First-principles data

Task: estimate the DFT-PBEsol result for aluminium orthophosphate in I-4 (remark: without LO-TO splitting).
Answer: ω_max(Γ) 1093 1/cm

Q: What does DFT (LDA) give for alpha-quartz SiO2 in P3221 (at 4.5 GPa)?
A: The low-frequency dielectric constant is 5.0.
When SiO2 (α-quartz, P3121) at ambient pressure is measured, the static permittivity is 4.4.

Task: estimate the DFT-PBEsol result for Ge3 O8 Sn1 in Immm (uniaxial strain ε = +2.4% along [010]).
Answer: reciprocal of the direction-averaged inverse hole effective mass 1.350 m_e, E_strain 5.926 meV per atom and σ_uniaxial (tensile > 0) 8.050 GPa

Task: estimate the DFT-r2SCAN result for Eu3In2O5F2 in I4/mmm (on the lattice of Ba3In2O5F2).
Answer: maximum local spin moment 6.924 μB